First-principles data

Compound & System & Method & Remark & Change in electron barrier height on polarisation reversal (pointing away from the electrode minus towards it) [eV] \\
\hline
a shorted capacitor of tetragonal (P4mm) PbTiO3 (001) between RuO2-ended SrRuO3(001) electrodes & 21 cation planes thick, ending in PbO, cubic perovskite SrRuO3 strained to fit the film, abrupt single-domain model & spin-polarized r²SCAN+rVV10 on geometries relaxed without spin & the same calculation in r2SCAN+rVV10 missed its lab check; carriers spilled into the film in r2SCAN+rVV10, so barriers and fields reflect a pinned band edge, not the interface; includes any change in the interface's bonding & 1.37 \\